At the r2SCAN level, a Zn atom (bonded to 4 O; 3.02 Å from the defect) at an O vacancy holding two H (charge 0; as two H on metals; the missing O was bonded to 2 In and 2 Zn; nearest metals In at 2.2 Å, In at 2.2 Å, Zn at 2.6 Å, Zn at 3.1 Å and In at 3.7 Å) in amorphous In-Ga-Zn oxide (In:Ga:Zn = 2:1:2) (remark: not checked against measurements; a learned potential made the glass; with the core hole its sign may differ) shows an initial-state Zn 1s core-level binding energy shift relative to the Zn average in the defect-free film of -0.23 eV and an initial-state contribution to the Zn 1s binding energy shift, referenced to the same atom with no defect present of 0.23 eV.

According to r2SCAN-D4//ωB97X-D3(BJ), the gas-phase ion-pair formation e⁻ + RuCpMe(CO) → RuMe(CO)⁺ + Cp⁻ + e⁻ (remark: not checked against measurements) has a thermodynamic threshold (T = 0 K) of 9.49 eV.

At the LAK on r2SCAN geometries level, an O atom (bonded to 1 In and 2 Ga; 3.00 Å from the defect) at an O vacancy (charge +2; the missing O was bonded to 2 In and 1 Ga; nearest metals Ga at 1.9 Å, In at 2.4 Å, In at 2.6 Å, Ga at 3.5 Å and Ga at 3.5 Å) in amorphous InGaZnO4 cooled from the melt at 270 K/ps (remark: such values missed their lab check; a learned potential made the glass) shows a C_Q(¹⁷O) of 5.97 MHz.

According to PBEsol, the band of the wag of NH2 bonded to two Ru (one mode per cell) at the reacting site after the step NH3 → NH2* + H* (NH3 dissociates at a bond to H) on Ru(0001) (clean) (1.0 nm² surface cell) (remark: not checked against measurements; the product may have lower forms) has an out-of-plane IR intensity per cell of 0.0 km/mol.

At the r2SCAN+rVV10 level, EtOH adsorbed on bare InP(110) (coverage 0.68 per nm², intact) shows a surface distortion energy of 0.09 eV, a ΔE_def of the adsorbate of 0.03 eV, a ΔE_int of the deformed adsorbate and slab of -1.21 eV and a non-local van der Waals contribution to the adsorption energy of -0.21 eV.

At the r2SCAN ΔSCF on r2SCAN+rVV10 geometries level, an In atom (in CH3In; bonded to C, and to 2 Ge of the surface) of reacted InMe3 (split into CH3In (on Ge) and 2 × CH3 (on Si)) on Si0.5Ge0.5(100)(2×1) surface with one hydrogen atom bonded to each end of every dimer (adsorbed at a surface density of 0.82 × 10¹⁴ per cm²) (remark: not checked against measurements; one random arrangement of the alloy; other products may be lower) shows an In 3d5/2 chemical shift with respect to In bonded to 3 C in trimethylindium (TMI) vapor of -1.15 eV, an initial-state part of the In 3d5/2 shift (relative to In bonded to 3 C in gaseous InMe3) of 1.34 eV and a final-state (screening) part of the In 3d5/2 shift (relative to In bonded to 3 C in gaseous InMe3) of -2.49 eV.

At the PBE0-D3(BJ)//ωB97X-D3(BJ) level, gaseous AsO2F (name: fluorodioxoarsenic) (remark: not checked against measurements) shows a vertical IP of 12.55 eV, an adiabatic ionization potential of 12.15 eV, an E(neutral) − E(anion) with both at the neutral equilibrium geometry of 1.38 eV, an adiabatic electron affinity of 2.99 eV and an anion vertical detachment energy of 3.99 eV.

At the HSE06 level, N(O) in HfZrO4 in Pc (polar orthorhombic phase, Hf and Zr in alternate (001) planes, charge 0, spin 1/2, on the O site with 2 Hf and 1 Zr at a mean 2.11 Å, about C1 symmetry, nucleus: O with 2 Hf at 2.04 to 2.16 Å and 1 Zr at 2.15 Å, 2.67 Å from the atom with the most spin) (remark: this charge is never the stable one) shows a spin-up minus spin-down p occupation in the atom's PAW sphere of 0.037 electrons.

At the ωB97M-V/C-PCM//B3LYP-D4 level, hydrolysis of the In–P bond in the InP cluster model In(OH)2(H2O)-PH2 by H2O in aqueous solution (no further explicit waters, etchant at 1 mol/L, hydrolysis) (remark: this method missed its lab check; the change with temperature is unreliable; a lower path may exist; the metal has fewer neighbors than in many solids, so may react far more easily than its film; the metal may hold too few waters; ωB97M-V's barriers on metals are below measured ones) shows a base-10 logarithm of the per-bond Eyring rate (s⁻¹) in neat water at 80 °C of -7.8 and a base-10 logarithm of the per-bond Eyring rate (s⁻¹) in neat water at 160 °C of -4.8.

According to CCSD(T)//ωB97X-D3(BJ), the gas-phase dissociative electron attachment e⁻ + SiMeI2 → SiMeI⁻ + I (remark: not checked against measurements) has a thermodynamic threshold (T = 0 K) of 0.64 eV.

At the HSE06 on r2SCAN geometries level, a Zn atom (neighbours O at 1.91, 1.94, 1.97 and 2.02 Å; nearest metal Ga at 2.97 Å; 4.32 Å from the defect) at an O vacancy (charge +1; the missing O was bonded to 2 Ga and 1 Zn; nearest metals Ga at 1.8 Å, Zn at 2.4 Å, Ga at 3.0 Å, Ga at 3.1 Å and Ga at 3.2 Å) in amorphous Ga-Zn oxide (Ga:Zn = 2:1) (remark: a learned potential made the glass; this form is never the stable one in HSE06) shows an integrated s spin density within the atom's PAW sphere of 0.002 electrons, an on-site p spin magnetisation within the PAW radius of 0.002 electrons and a l = 2 spin population in the atom's PAW augmentation sphere of 0.001 electrons.

According to ωB97X-D3(BJ), gaseous GaCl2(NEt2)⁺ (doublet, cation of: dichloro(diethylamido)gallium) has a zero-point energy of 3.826 eV.

According to r2SCAN, vacancy-mediated migration of Mn in CuAl2 in I4/mcm (substituting for Al, as a complex with a vacant Al site) has a local magnetic moment on Mn in the transition state of 3.90 Bohr magnetons, a relaxation volume ΔV_rel at the transition state of -1.4 Å³, a d_min(Mn-Cu) at the TS of 2.60 Å and a d_min(Mn-Al) at the TS of 2.71 Å.

According to r2SCAN, an O atom (bonded to 3 In and 1 Zn; 3.17 Å from the defect) at an O vacancy holding two H (charge 0; as two H on metals; the missing O was bonded to 3 In and 1 Zn; nearest metals In at 2.1 Å, Zn at 2.1 Å, In at 2.2 Å, In at 2.6 Å and Zn at 2.9 Å) in amorphous In-Zn oxide (In:Zn = 1:3) (remark: such values missed their lab check; a learned potential made the glass) has a C_Q(¹⁷O) of -1.58 MHz and a quadrupole asymmetry parameter η of 0.70.

At the HSE06 level, interstitial Au in monoclinic HfO2 in P21/c (with the pure elements as reservoirs) (remark: a lower state may be missing; not checked against measurements) shows a midgap formation energy of 6.00 eV, a preferred defect charge q with the electron chemical potential at mid-gap of 1 e, a formation energy at the VBM for charge state +3 of -1.06 eV, a formation energy at the VBM for charge state +1 of 3.15 eV and a formation energy at the VBM for charge state -1 of 10.87 eV.

According to B2GP-PLYP-D3(BJ)//ωB97X-D3(BJ), gaseous Ir(EtCp)(CO) (name: carbonyl(ethylcyclopentadienyl)iridium) (remark: not checked against measurements; a ground state's spin is unsure) has a vertical IP of 6.91 eV, an adiabatic ionization potential of 6.65 eV, an E(neutral) − E(anion) with both at the neutral equilibrium geometry of 1.48 eV and an adiabatic electron affinity of 1.79 eV.

At the a collision-limit estimate on r2SCAN-D4//PBE0-D3(BJ) level, the gas-phase reaction ZnMe(OSiH3) → ZnMe + OSiH3 (remark: not checked against measurements) shows a log10 k∞ (s⁻¹), upper bound, 200 °C of -30.7, a log10 k∞ (s⁻¹), upper bound, 300 °C of -22.3 and a log10 k∞ (s⁻¹), upper bound, 400 °C of -16.3.

According to RPBE, Si in Fd-3m (compressive loading in the [110] direction, uniaxial stress state) has a compressive Cauchy stress at a compressive strain of 0.8% of 1.28 GPa, a compressive Cauchy stress at a compressive strain of 2% of 3.27 GPa, a compressive Cauchy stress at a compressive strain of 4% of 6.77 GPa, a compressive Cauchy stress at a compressive strain of 6% of 10.5 GPa, a compressive Cauchy stress at a compressive strain of 8% of 14.3 GPa and a compressive Cauchy stress at a compressive strain of 10% of 17.7 GPa.

According to LAK on r2SCAN geometries, an O atom (bonded to 4 In; 3.63 Å from the defect) at an O vacancy holding one H (charge +1; as H on metal; the missing O was bonded to 4 In; nearest metals In at 2.2 Å, In at 2.3 Å, In at 2.4 Å, In at 2.5 Å and In at 3.7 Å) in amorphous In-Ga oxide (In:Ga = 1:1) (remark: such values missed their lab check; a learned potential made the glass) has a C_Q(¹⁷O) of 1.94 MHz.

At the rev-vdW-DF2//r2SCAN+rVV10 level, the reaction F(g) → F(surface) on TiN(100) surface carrying 11.2 adsorbed fluorine atoms per nm², with no adsorbates beforehand (0.71 nm² supercell) (remark: not checked against measurements; the slab may be too thin) shows a ΔEr averaged over coverage from 0 to this value of -5.17 eV.

According to ωB97X-D3(BJ), gaseous Ta(SH)⁻ (quartet, anion of: (sulfanyl)tantalum) has a Ta–S separation of 2.427 Å.

At the RPBE//rev-vdW-DF2 level, Pt2B in P63/mmc (remark: not checked against measurements) shows a formation enthalpy at 298 K including harmonic vibrational contributions of -0.198 eV/atom.

According to HSE06 ΔSCF on r2SCAN+rVV10 geometries, a C atom (in CH2O2; bonded to H and 2 O, and to C of the surface) of reacted HCOOH (turned into C2H5O2 (with CH3 from the slab, on Si)) on amorphous SiO2 with 2.1 OSiMe3 and 2.1 OH per nm² (adsorbed at a surface density of 0.69 × 10¹⁴ per cm²) (remark: its lab check passed, but had no case like this; one small patch, and a learned potential made the glass; the surface is metastable, as it has a lower form; other products may be lower) has a BE(C 1s) relative to E_vac of the surface prior to adsorption (single-line experimental calibration) of 292.72 eV.

According to RPBE + defect scattering theory, Re on Mo's site in Mo in Im-3m (remark: spin-orbit coupling would change it) has a residual resistivity per atomic percent in the dilute limit of 0.188 μΩ cm per at.%.

According to HSE06, K on Ga's site in beta-Ga2O3 in C2/m (on the 4i site with 6 O neighbours at a mean 2.00 Å) has a shortest K–O bond length, q = 0 of 2.28 Å, a K displacement from the ideal lattice site, charge state 0 of 0.16 Å, a shortest K–O bond length, q = -1 of 2.29 Å, a K displacement from the ideal lattice site, charge state -1 of 0.31 Å, a shortest K–O bond length, q = -2 of 2.28 Å and a K displacement from the ideal lattice site, charge state -2 of 0.23 Å.

According to r2SCAN, an H atom (neighbours Zn at 1.74 Å (which has 3 O), Ga at 1.76 Å (4 O); nearest O at 2.54 and 2.63 Å) at an O vacancy holding one H (charge 0; as H on metal; the missing O was bonded to 1 In, 1 Ga and 1 Zn; nearest metals Ga at 1.9 Å, In at 2.0 Å, Zn at 2.3 Å, In at 2.8 Å and Ga at 3.0 Å) in amorphous mixed oxide of indium, gallium and zinc in the atomic proportions 3:2:1 (remark: a learned potential made the glass; it may ionize in a larger cell; this form is never the stable one in HSE06) has an integrated s spin density within the atom's PAW sphere of 0.012 electrons.

At the B2GP-PLYP-D3(BJ)//ωB97X-D3(BJ) level, the gas-phase dissociative ionization e⁻ + POBr3 → PBr3⁺ + O + 2 e⁻ (remark: not checked against measurements) shows a thermodynamic threshold (T = 0 K) of 14.31 eV.

At the BEEF-vdW on rescaled rev-vdW-DF2 geometries level, interstitial O in the subsurface of Si-terminated Mo3Si(110) (1.5 O atoms/nm², lowest-energy site 2.15–4.3 Å below the surface) (remark: the same calculation in rev-vdW-DF2 missed its lab check on pure metals) shows an O absorption energy relative to H2O(g) − H2(g) (negative if exothermic) of 2.61 eV and an energy relative to adsorbed O of 3.15 eV.

At the PBE0-D3(BJ) level, the gas-phase reaction [Pb(OEt)2]2 → 2 Pb(OEt)2 (remark: not checked against measurements) shows an enthalpy change of dissociation at 298 K of 169.2 kJ/mol and a molar reaction entropy Δ_rS_m at 298 K and 1 bar of 200 J/(mol K).

According to HSE06, an O(F)-H(i) pair in CaF2 in Fm-3m (minimum-energy configuration at every charge state) (remark: not checked against measurements) has a relaxation volume at charge +1, Fermi level at the top of the valence band of 7.8 Å³ and a relaxation volume in charge state +1 with the Fermi level at the conduction band minimum of 20.0 Å³.

According to ωB97M-V//ωB97X-D3(BJ), the gas-phase dissociation GeF(OH)⁻ → Ge(OH) + F⁻ (remark: not checked against measurements) has a reaction energy for dissociation at 0 K of 2.69 eV.

At the BEEF-vdW on rescaled rev-vdW-DF2 geometries level, Cl in place of one Si atom in the top plane of the Si-terminated MnP-type RhSi(011) surface (axes b < a < c, Cl relaxes off the site) (remark: the same calculation in rev-vdW-DF2 missed its lab check on pure metals; metastable, as the impurity lies lower away from the site) shows a formation energy of substitutional Cl on the Si site relative to HCl(g) − 1/2 H2(g) and Si(s) of 0.90 eV and a seg. energy (ref. like site at depth 4.2 Å, negative favors this site) of -2.67 eV.